{"formula": "tetragonal KAlBr4", "sg": "I4_1/a, No. 88", "xc": "r2SCAN meta-GGA", "ΔE_f [eV per atom]": -1.57}
{"formula": "monoclinic NaAlSiO4", "sg": "P2_1/c, No. 14", "xc": "r2SCAN+rVV10", "ΔE_f [eV per atom]": -2.95, "lab value": "NaAlSiO4 (nepheline, P63): formation enthalpy -2092.8 kJ/mol (298 K)"}
{"formula": "ZrCl3", "sg": "P-1", "xc": "r2SCAN+D4", "ΔE_f [eV per atom]": -2.08, "lab value": "ZrCl3 (phase not stated): formation enthalpy -171 kcal/mol (298 K)"}
{"formula": "trigonal Sn2As2Te5", "sg": "P-3m1, No. 164", "xc": "r2SCAN+rVV10", "ΔE_f [eV per atom]": -0.10}